DFT results

When B4PAsSb2 (Amm2) is calculated with PET-MAD-S 1.6+D3(BJ) (machine-learned potential), the bulk modulus K is 130 GPa.

We ran PET-OMat-S (machine-learned potential) on Al2InSe2S2 (Cm) and found that its bulk modulus K is 46 GPa.

When CaLaGa4 (Imm2) is calculated with hybrid DFT (HSE06), the bulk modulus K is 59 GPa.

We ran hybrid DFT (HSE06) on Hf4O (Pm-3m) and found that its bulk modulus K is 145 GPa.

When TiNbSi2As2 (P4mm) is calculated with DFT (PBEsol), the bulk modulus K is 152 GPa.

When Ni5Ag (P4/mmm) is calculated with EAM (force field), the bulk modulus K is 132 GPa.

We ran DFT (PBEsol) on NbCu2Zn3 (P4/mmm) and found that its bulk modulus K is 147 GPa.

When InAsS4 (I-4) is calculated with DFT (LDA), the bulk modulus K is 27 GPa.

When HgSnN2 (I-42d) is calculated with DFT (PBEsol), the bulk modulus K is 126 GPa.

We ran rigid-ion Morse (force field) on SrZnO2 (strontium zincate) (Cmcm) (remark: doubtful: the cell is unstable against strain in DFT) and found that its bulk modulus K is 97 GPa.

When B3AlN3As (Cm) is calculated with hybrid DFT (HSE06), the bulk modulus K is 241 GPa.

When TiAgCl6 (P-1) is calculated with SevenNet-l3i5 (machine-learned potential), the bulk modulus K is 7 GPa.

When Rb2Zn2OSeS (Cm) is calculated with MACE-MPA-0 (machine-learned potential), the bulk modulus K is 24 GPa.

We ran DFT (PBEsol) on Cd7S5Te2 (R3m) and found that its bulk modulus K is 53 GPa.

When ZrTi3S8 (R-3m) is calculated with SevenNet-0 (machine-learned potential), the bulk modulus K is 41 GPa.

When Zn2HfSnO6 (P2_1/c) is calculated with DFT (PBEsol), the bulk modulus K is 188 GPa.

We ran DFT (PBEsol) on HfSn3S7Se (R3m) and found that its bulk modulus K is 39 GPa.

We ran PET-OMat-S (machine-learned potential) on Y2PtTe (R3m) and found that its bulk modulus K is 64 GPa.

We ran DFT (PBEsol) on In3P2As (Imm2) and found that its bulk modulus K is 63 GPa.

When Ba2Cd3AuGe4 (C222) is calculated with DFT (PBEsol), the bulk modulus K is 60 GPa.

We ran hybrid DFT (HSE06) on Ir3Zn (I4/mmm) and found that its bulk modulus K is 307 GPa.

We ran hybrid DFT (HSE06) on MnIr7 (Fm-3m) (remark: not the ground state; doubtful) and found that its bulk modulus K is 339 GPa.

When Ta5Bi (Cmmm) is calculated with SevenNet-l3i5 (machine-learned potential) (remark: doubtful: it relaxed to a cell whose proportions differ from the given one's by over 8%), the bulk modulus K is 170 GPa.

We ran PET-MAD-S 1.6 (machine-learned potential) on AgCu2In (Ama2) and found that its bulk modulus K is 100 GPa.